First-principles data

r²SCAN+rVV10 gives InSb2Se (C2/m) a bulk modulus divided by modulus of rigidity of 1.42, a longitudinal sound velocity vL of 2.37 km/s, a transverse speed of sound of 1.43 km/s, a Debye-averaged speed of sound of 1.58 km/s, a Debye characteristic temperature of 149 K and a κph,min of 0.29 W/(m K).
DFT (r2SCAN) gives ZrNb4Ir5 (P4/mmm) (remark: metallic, and in good metals electrons carry most of the heat) a bulk modulus divided by modulus of rigidity of 2.72, a longitudinal sound velocity vL of 5.14 km/s, a transverse speed of sound of 2.55 km/s, a Debye-averaged speed of sound of 2.86 km/s, a Debye characteristic temperature of 337 K and a κph,min of 0.89 W/(m K).
DFT (r2SCAN) gives La4PNS2 (P2/m) (remark: metallic, and in good metals electrons carry most of the heat) a bulk modulus divided by modulus of rigidity of 1.81, a longitudinal sound velocity vL of 5.21 km/s, a transverse speed of sound of 2.94 km/s, a Debye-averaged speed of sound of 3.27 km/s, a Debye characteristic temperature of 336 K and a κph,min of 0.73 W/(m K).
r²SCAN+rVV10 gives La6Sn2SbSe3 (C2/m) (remark: metallic, and in good metals electrons carry most of the heat) a bulk modulus divided by modulus of rigidity of 1.77, a longitudinal sound velocity vL of 4.10 km/s, a transverse speed of sound of 2.33 km/s, a Debye-averaged speed of sound of 2.59 km/s, a Debye characteristic temperature of 243 K and a κph,min of 0.48 W/(m K).